Computed values

- monoclinic ZrO2 in P21/c, S on O's site, charge -1, spin 1/2, on the O site with 3 Zr at a mean 2.09 Å, about C1 symmetry, nucleus: O with 4 Zr at 2.15 to 2.28 Å, 2.15 Å from the atom with the most spin: r²SCAN on HSE06 geometries ¹⁷O quadrupole coupling constant -0.36 MHz, site spin magnetisation (Voronoi-cell integration) 0.061 electrons
- the gas-phase ligand exchange SiF4 + SiCl4 → SiClF3 + SiCl3F: transition-state theory with Eckart tunneling on PW6B95-D3(BJ)//ωB97X-D3(BJ) (remark: not checked against measurements) log10 k_HPL at 100 °C (k in cm³/molecule/s) -37.6, log10 k_HPL at 200 °C (k in cm³/molecule/s) -32.6, log10 k_HPL at 300 °C (k in cm³/molecule/s) -29.3, log10 k_HPL at 400 °C (k in cm³/molecule/s) -27.0
- Rh(C₂H₄)₂(acac) adsorbate on Rh(211) in the presence of 7.9 pre-adsorbed O atoms per nm², 1.78 nm² cell, acac: acetylacetonate: rev-vdW-DF2 (remark: the surface itself rearranges) shortest C-Rh distance (adsorbate C, surface Rh) 2.19 Å, longest Rh-C bond length in the adsorbate 2.14 Å, d_max(C-C) within the adsorbate 1.50 Å, longest Rh-O bond length in the adsorbate 2.08 Å, longest C-O bond length in the adsorbate 1.27 Å
- monoclinic HfO2 in P21/c, F on O's site next to Sn on Hf's site, charge 0, spin 1/2, on the O site with 3 Hf at a mean 2.08 Å, about C1 symmetry, nucleus: O with 3 Hf at 2.12 to 2.22 Å and 1 Sn at 2.32 Å, 2.32 Å from the atom with the most spin: r²SCAN on HSE06 geometries (remark: this charge is never the stable one) ¹⁷O quadrupole coupling constant -0.86 MHz, site spin magnetisation (Voronoi-cell integration) 0.065 electrons
- wurtzite GaN in P63mc, P on N's site next to P on N's site, charge 0, Cs symmetry, local vibrational mode: the highest of 4, mainly a stretch of Ga-P, in a phonon gap: DFT-r2SCAN fraction of the mode's kinetic energy localized on the defect's P atom 0.56, fraction of the mode's kinetic energy on a nearby P atom 0.20, fraction of the mode's kinetic energy on a Ga atom 2.19 Å from the defect's P atom (larger fraction of 2 such atoms) 0.12, fraction of the mode's kinetic energy on a Ga atom 2.19 Å from the defect's P atom (smaller fraction of 2 such atoms) 0.03, fraction of the mode's kinetic energy on a nearby Ga atom 0.03, squared amplitude of the normalized mass-weighted eigenvector on a Ga atom 2.20 Å from the defect P 0.02
- bare α-quartz SiO₂(0001) with a siloxane-bridged termination, band of the umbrella of CH3 bonded to N (mixed with the antisymmetric deformation of CH3 bonded to N; 2 modes per cell) at the reacting site after the step SiMe3(NMe2) → SiMe3* + NMe2*, 1.4 nm² cell: DFT-PBEsol (remark: not checked against measurements; the product may have lower forms) infrared intensity per cell for polarization perpendicular to the surface 0.2 km/mol
- CH₃OH adsorbate on Ir(111) precovered with acetylacetonate (acac) at an areal density of 3.1 nm⁻², 1.61 nm² cell, acac: acetylacetonate: r²SCAN+rVV10//rev-vdW-DF2 (remark: the same calculation in rev-vdW-DF2 missed its lab check on clean surfaces; the layer has a lower arrangement that the search missed; the search may have missed a lower arrangement of the layer; the clean surface's cell may differ in width; it binds differently on the clean surface) change in adsorption energy relative to the clean surface (positive = weaker binding) 0.38 eV
- diffusion of the pair of substitutional P and a vacancy on Ni sites along the Σ5 (310)[001] symmetric tilt grain boundary in CsCl-type NiAl: DFT-PBEsol (remark: not checked against measurements) segregation energy relative to the same defect in bulk NiAl (negative = favourable) -2.05 eV
- otherwise unpassivated GaN(101̄0) surface, reaction NH3(g) + CH3* → NH2* + CH4(g) (exchange with a surface group; the molecule's H atom bonds to the surface group's C atom, and the rest of the molecule stays on the surface) at a surface In atom next to N, a neighbouring N bears H, 1.32 nm² cell: r²SCAN+rVV10 (remark: not checked against measurements) forward reaction barrier from the adsorbed state 1.57 eV, transition-state energy relative to the separated reactants -0.07 eV, barrier for the back reaction of the adsorbed products 0.92 eV
- single Cr adatom on free-standing pristine monolayer 1H-MoS₂ under 6% biaxial tensile strain, where it lands, in a periodic sheet of 81 atoms: HSE06+rVV10 on r²SCAN+rVV10 geometries (remark: the spin state depends on the k-mesh) absolute HOMO level on the vacuum scale, atom side -5.32 eV, absolute LUMO level on the vacuum scale, atom side -4.86 eV
- F-covered Au(111) at a coverage of 20.6 F atoms/nm², starting from the clean surface, 0.87 nm² cell: r²SCAN+rVV10 (remark: a rebuilt layer, which a real surface needn't reach) mean net atomic charge (Bader) of added F with 1 Au neighbors -0.55 e, mean F-Au bond distance for added F coordinated to 1 Au 1.925 Å
- ZnO with 8.33% cation-site Cd doping in the layered-hexagonal (h-BN-type) phase, layers held planar, clamped to the wurtzite phase's (0001) plane at -2% biaxial strain, one quasi-random Zn44Cd4O48 cell: DFT-PBEsol (remark: not checked against measurements) total energy difference with respect to the wurtzite-phase film 318.4 meV per formula unit